{"compound": "Ba3Sc2O5Se", "space_group": "P4/mmm, #123", "method": "DFT (r2SCAN)", "me* (∥ ab) [m_0]": 0.85, "electron effective mass me* along the c direction [m_0]": 0.42}
{"compound": "Cs3TlCl6", "space_group": "P21/c", "method": "r²SCAN+rVV10", "out-of-plane (⊥ ab) electron effective mass m* [m_0]": 1.5, "me* along b [m_0]": 1.7, "effective electron mass in the a direction [m_0]": 2.4}